Simulation summary

r2SCAN + SOC run on pyrargyrite (Ag₃SbS₃), conduction electrons (remark: The undoped crystal's own electrons and holes change the coefficient by 10 μV/K or more up to 10¹⁸ per cm³ at 900 K, and the second set's often at heavier doping and lower temperature too. Those values hang on the gap, and on giving electrons and holes the same relaxation time. r2SCAN usually makes a gap too narrow. HSE06 gives these bands a gap of 1.44 eV) finished: thermoelectric power at 600 K and a carrier density of 1e+18 cm⁻³ = -617 μV/K, thermoelectric power at 600 K and a carrier density of 1e+19 cm⁻³ = -420 μV/K, thermoelectric power at 600 K and a carrier density of 1e+20 cm⁻³ = -233 μV/K, thermoelectric power at 600 K and a carrier density of 1e+21 cm⁻³ = -83 μV/K
r2SCAN+rVV10 run on Ba₂ZnBiP (barium zinc bismuth phosphide) (P2₁/m), at 300 K finished: median heat-carrier speed in the most thermally conductive direction = 1.2 km/s, median heat-carrier lifetime in the most thermally conductive direction = 11 ps
r2SCAN run on BiZnInS₄ (bismuth zinc indium sulfide) (Imma) finished: 1D u_rms(Bi) at 298 K = 0.113 Å, 1D u_rms(Zn) at 298 K = 0.114 Å, 1D u_rms(In) at 298 K = 0.113 Å, 1D u_rms(S) at 298 K = 0.100 Å
r2SCAN run on NaReO₄ (sodium rhenium oxide) (I4₁/a) finished: 1D u_rms(Na) at 298 K = 0.150 Å, 1D u_rms(Re) at 298 K = 0.107 Å, 1D u_rms(O) at 298 K = 0.132 Å
PBEsol + SOC run on ZrTa₂N (zirconium tantalum nitride) (P4/nmm) finished: resistivity at 300 K with current parallel to a = 26 micro-ohm cm, resistivity ρ_c at T = 300 K = 53 micro-ohm cm
r2SCAN run on As4 Be1 Ge2 Zn1 (I-42m) finished: cell volume per atom = 21 Å3/atom
r2SCAN+rVV10 run on SrMgBiF (P4/nmm), at 300 K finished: cubic-to-harmonic force ratio in percent at classical thermal displacements = 21, percentage of the inverse lifetime of heat-carrying phonons due to four-phonon collisions = 9, percentage contribution of tunneling to thermal conductivity = 4
r2SCAN+rVV10 run on K4CdCl6 (R-3c) finished: ω_max = 234 1/cm, first moment of the normalized phonon density of states = 127 1/cm, Debye temperature θ_D from the average phonon frequency = 244 K, widest gap in the phonon density of states = 0 1/cm, ZPE = 23.6 meV/atom, specific heat at constant volume at 298 K = 0.550 kJ/(kg K)